First-principles data

With DD-PBE0 on r2SCAN geometries, we obtain for an extra Ru atom in amorphous Si2N2O (charge -1, Fermi level at mid-gap, mean over cells' lowest sites) (remark: not checked against measurements; a learned potential made the glass; the guest binds to a flaw of the glass in some cells; the glass settled further in some cells) a solution energy (against a free Ru atom) of -2.69 eV.
Calculations on the gas-phase protonolysis TS for Al(CH₃)₃ + H₂O₂ → Al(CH₃)₂(OOH) + CH₄ (singlet path) with ωB97X-D3(BJ) yield a H-C distance (forming bond) of 1.50 Å and a H-C Mayer bond order (forming bond) of 0.36.
With HSE06, we obtain for F_C in 4H-SiC (on the quasi-cubic site of C, net spin 0 μB at charge +3 and 1 μB at charge +2, in a metastable form at charge +3) (remark: one charge is never the lowest (negative U); other motions may carry the capture; such barriers missed their lab check, and real ones can be far lower) a Marcus capture barrier (electron capture at charge +3) of 1.01 eV.
Calculations on the reaction Sc(Me-amd)3* → Sc(CH3NC(CH3)NCH2)(Me-amd)2* + H* on Al/Sc-terminated Al3Sc(111) (Me-amd: N,N'-dimethylacetamidinate) with r2SCAN+rVV10//rev-vdW-DF2 (remark: the same calculation in rev-vdW-DF2 missed its lab check) yield an activation barrier from the adsorbed reactant of 1.01 eV and an energy of the transition state relative to the gas-phase reactant of -1.73 eV.